Calculations on neutral Ag on the Au site (site 4 of 5) in AlAgAu14 [P4/mmm, no. 123] (supercell size: 32 atoms, reference: pure elements) with r²SCAN yield a formation enthalpy of -0.06 eV. Calculations on Fe2GeO5 [Cmcm] with r²SCAN yield a unit-cell parameter a of 3.723 angstrom, a length of lattice vector b of 9.853 angstrom, a cell parameter along the c axis of 9.703 angstrom, a density ρ of 4.932 g/cc, a mean nearest-neighbor separation of 1.888 angstrom and a shortest interatomic distance of 1.827 angstrom. With optB86b-vdW, we obtain for a Ru-for-Co substitution (site 1 of 2) in Co3Ca2O8 [C2/m, no. 12] (on 1 of 6 sublattice sites) a density of states within about 0.4 eV of the Fermi energy of 0.532 states/eV per atom, a spin polarization ratio near the Fermi energy of -48.67 %, a total magnetization of the cell of 6.543 μB and a max. atomic spin moment ms of 1.615 μB. Calculations on the (11-20) face of BiIn5Ag2Ni2 [P3m1, no. 156] (film 6.8 angstroms in thickness) with HISS yield a calculated bandgap of 0.00 eV. With HSE06, we obtain for the (100) face of PdLaGeP [P4/nmm, no. 129] (film 8.3 angstroms in thickness) an E_vac − EF of 3.72 eV. With rVV10, we obtain for a neutral missing Se atom (site 2 of 7) in ordered In0.875Ga0.125Se0.875S0.125 [Pm, no. 6] (32 atoms/cell) a calculated largest eigenvalue gap in the neighborhood of the Fermi level of 0.267 eV and a calculated gap between the highest occupied and lowest unoccupied levels of 0.267 eV. Calculations on Al3RhNb2 [P63/mmc, no. 194] with MS-B86bl yield a calculated bandgap of 0.00 eV. With r²SCAN, we obtain for a Si-for-P substitution in Cu3PS4 [I-42m, no. 121] (on 1 of 4 sublattice sites) a 589 nm reflectivity of 27.76 %, a refractive index at 589 nm of 3.030, an imaginary part of the refractive index at 589 nm of 0.733, a refractive index at 193 nm of 2.237 and an imaginary part of the refractive index at 193 nm of 1.420. Calculations on a neutral missing P atom (site 2 of 4) in Ga6InP4As3 [Cm, no. 8] (42 atoms/cell) with LDA yield a calculated gap between the highest occupied and lowest unoccupied levels of 0.000 eV. With PBEsol, we obtain for Ru5WSi4 [P4/mmm, no. 123] a shear modulus (VRH average) of 124.0 GPa, a Young's modulus (Voigt–Reuss–Hill average) of 325.7 GPa, a single-crystal elastic constant C11 of 544.8 GPa, a single-crystal elastic constant C12 of 146.8 GPa, a single-crystal elastic constant C13 of 185.0 GPa and a single-crystal elastic constant C33 of 489.7 GPa. With r²SCAN, we obtain for CoAgAl2 [I-4m2] a density of states within about 0.2 eV of the Fermi energy of 0.372 states/eV per atom and an average band velocity magnitude at EF of 5.161 10⁵ m/s. With r²SCAN, we obtain for GaSrSiH [P3m1, no. 156] a formation enthalpy of -0.51 eV per atom. With HSE06, we obtain for TlAg2NaSe2 [P-3m1, no. 164] a calculated lowest direct bandgap of 0.678 eV. With r²SCAN, we obtain for a Ni-for-Pd substitution (next to 2 Mg and 10 Pd) in Pd5Mg [R32, no. 155] (on 1 of 20 sublattice sites) a ΔE_sub of 0.34 eV. Calculations on Bi substituting for Fe in FeIn2Se4 [I-4] (1 in 5) with AM05 (remark: doubtful: it includes the strain energy of another functional's geometry) yield a ΔE_sub of -0.08 eV. Calculations on the (100) face of Pt4BaSi4 [I4/m, no. 87] (film 16.9 angstroms in thickness) with optPBE-vdW yield an E_vac − EF of 4.39 eV.